Q: What does GW (G₀W₀@PBE) give for ordered Sr$_{0.5}$Ca$_{0.5}$O in No. 123?
A: The theoretical band gap is 5.3 eV.

Q: What does GGA-PBE give for Ti2Sn3O10 in Cmmm (+4.5% shear strain between [001] and [010])?
A: The hole mass (harmonic mean over directions) is 1.759 m_e, the energy relative to the unstrained cell is 6.497 meV/atom and the shear stress is 3.946 GPa.

Task: estimate the SevenNet-l3i5 (machine-learned potential) result for SrCa$_{2}$CO in No. 156 (remark: without LO-TO splitting).
Answer: highest zone-center phonon frequency 341 cm-1

Q: What does PBE0@PBE give for a 2D sheet of InSe (+1% biaxial strain in its plane)?
A: The theoretical band gap is 2.5 eV.

Task: estimate the GGA-PBEsol result for AgPF$_{4}$ in No. 65.
Answer: density 4.056 g/cm³, mean distance to the nearest neighbour 2.003 Å, lattice constant a 7.394 Å, lattice constant b 7.467 Å, lattice constant c 3.186 Å and mean distance from the P site to its 6 nearest neighbours 1.998 Å

Q: What does rev-vdW-DF2 give for Ba$_{2}$YNbO$_{6}$ in No. 225 (+2% biaxial strain in the (111) plane, other dimensions held) (remark: doubtful: the result may have an error that comes from the set-up or the analysis)?
A: The hole mass (harmonic mean over directions) is 1.442 m_e.

Task: estimate the GGA-PBEsol result for Cr$_{3}$Nb$_{3}$Si$_{2}$ in No. 155.
Answer: formation energy -0.3 eV/atom

Task: estimate the Stillinger-Weber (force field) result for Cd$_{2}$Zn$_{2}$Se$_{3}$Te in No. 8 (-1.5% biaxial strain in the (001) plane).
Answer: volume 26 Å³/atom